Computed values

- AlN(101̄0) with 1 ML NH₂ atop surface Al and 1 ML H atop surface N (one per site), band of the scissor of NH2 bonded to Al (6 modes per cell) at the reacting site before the step N-H* + MoO2Cl2 → N-MoO2Cl* + HCl, simulation cell of 0.9 nm²: GGA-PBEsol harmonic freq. (intensity-weighted avg.) 1489 1/cm
- isolated Se⁰–Pd⁰ atom pair, lowest state found, head-on (180° c.m. scattering), c.m. energies: scalar-relativistic ωB97M-V (remark: not checked against measurements) r_min(E = 1000 eV) 0.641 Å, r_min(E = 3000 eV) 0.4612 Å
- amorphous HfO2 with 6.7 F per nm², reaction HfH3* + F* + H2(g) → HfH4* + HF(g) at a top Hf atom (originally bonded to 5 F and 1 O), 1.19 nm² cell: ωB97M-V//r2SCAN+rVV10 (remark: not checked against measurements; one patch of a glass that a learned potential made; the surface is metastable, as it has a lower form) ligand uptake energy (negative = exothermic) 2.14 eV
- bare Co(0001), ordered monolayer of the amine C8H19N (R-NH2 → RNH2*, R = octyl), 3.81 molecules per nm², 1 per cell: BEEF-vdW on rev-vdW-DF2 geometries (remark: not checked against measurements) monolayer formation energy per molecule from the uncoated substrate and the vapor (negative values favorable) -0.77 eV, substrate workfunction (WF) before SAM deposition 5.14 eV
- product adduct in the gas-phase ligand-exchange reaction of HfI₄ with Al(CH₃)₃ to give Hf(CH₃)I₃ and Al(CH₃)₂I, in the singlet electronic state: ωB97M-V//ωB97X-D3(BJ) (remark: not checked against measurements) ΔH(298 K) relative to separated reactants -61.7 kJ mol⁻¹
- bare Cu(111) surface, ordered monolayer of the thiol C11H22S (R-SH → RS* + ½ H2, R = undec-10-enyl), coverage 4.55 molecules nm⁻², 1 per surface cell: BEEF-vdW on rev-vdW-DF2 geometries (remark: not checked against measurements; without the metal adatoms that real thiolates bind) monolayer formation energy per molecule from the uncoated substrate and the vapor (negative values favorable) -1.38 eV
- reaction CH₂NH₂(a) → CHNH₂(a) + H(a) on δ-Ni₂Si(100), Ni termination, b < a < c axis convention: rev-vdW-DF2 (remark: not checked against measurements) energy change of the surface reaction, each species adsorbed on its own 0.36 eV
- Zn-substituted anatase TiO₂ with 2 Zn on the Ti sublattice and 2 vacancies on the O sublattice per 8 f.u., lowest-energy configuration found, zero stress, space group P21: r2SCAN+rVV10 (remark: not checked against measurements; the anatase cell is probably only metastable; the anatase cell is partly reconstructed) shortest unit-cell edge 3.384 Å, second-largest lattice parameter 3.845 Å, length of the longest unit-cell vector 10.242 Å, cell volume divided by the number of formula units 33.31 Å3, maximum atomic offset with respect to the ideal structure 1.26 Å
- beta-Ga₂O₃, Mn on the Ga site, at the Ga site with 6 O neighbors (average distance 2.00 Å), spin moment 4 μB in the 0 charge state and 5 μB in the -1 charge state: r²SCAN (remark: from an extrapolated curve; such values missed their lab check) ΔE_rel at q = -1, initial geometry q = 0 1.12 eV, Huang-Rhys parameter for charge state -1, from the relaxed geometry of charge state 0 24
- HfSi (Pnma), (110) surface, outer planes as cut: Si/Hf/Hf/Si at depths of 0.0/0.4/0.9/1.4 Å, axes: 6.9 × 3.8 × 5.2 Å: optB88-vdW//rev-vdW-DF2 (remark: not checked against measurements) surface energy σ 1.91 J m-2
- bare TiN(100), reaction Si(nPr)(OMe)3 → Si(nPr)(OMe)2* + OMe* (Si(nPr)(OMe)3 = trimethoxy(propyl)silane), 1.16 nm² cell: r2SCAN+rVV10 (remark: crowded by its periodic images) d_TS(Si–O) of the bond cleaved in the reaction 3.51 Å, lower bound on ν_imag of the transition state 83 1/cm, zero-point vibrational energy (ZPVE) correction to the transition-state energy vs separated reactants 0.01 eV
- amorphous In-Ga-Zn oxide (In:Ga:Zn = 3:1:2), metal atom (of those within 4 Å) whose 1s level changes most at interstitial H (charge +1): HSE06 ΔSCF on r2SCAN geometries (remark: not checked against measurements; a learned potential made the glass; some sites include a lasting rearrangement of the glass) 1-standard-deviation spread of the Zn 2p XPS chemical shift over the 6 sites at which that atom is zinc 0.44 eV